DFT results

formula, symmetry, case, method, remark, result
cadmium iodide, -, "sulfur incorporated on the iodine sublattice in a sheet, on 1 of 24 sublattice sites", DFT-r2SCAN, -, electron affinity 6.1 eV
Co2Ga2Sn, P-3m1, "neutral Ga vacancy, 30-atom cell, from the pure elements", DFT-HSE06, doubtful: it includes the strain energy of another functional's geometry, formation energy -1.1 eV
HfTiSnS6 (hafnium titanium tin sulfide), #146, "2D form, layer number N = 1", r2SCAN+D3(BJ), doubtful, formation energy -1.2 eV per atom
TaW5, C2/m, "(110) surface, 12.0 Å film", r2SCAN+SOC, -, density of states within about 0.2 eV of the Fermi level 0.568 states/eV per atom
Ti5Mo intermetallic, #2, "(110)-oriented surface, 5.3 Å thick", DFT-HSE06, -, theoretical band gap 0.0 eV
Nb2IrCo3, P63/mmc, "neutral Co vacancy, 36-atom cell", DFT-r2SCAN, "doubtful: the cells may be in different spin or electronic states, so their differences needn't come from the stated change", mean outward shift of the defect site's first shell of neighbours -0.040 Å; largest shift of a host atom 0.199 Å
pentavanadium octasulfide, #12, "zinc incorporated on the sulfur sublattice (site 2 of 3), on 1 of 16 sublattice sites", MACE-MPA-0 (machine-learned potential), -, substitution energy 1.9 eV
MgZr3Pd12, P4/mmm, "neutral Zr vacancy (site 2 of 2), 32-atom cell", r2SCAN+SOC, -, density of states within about 0.4 eV of the Fermi level 0.595 states/eV per atom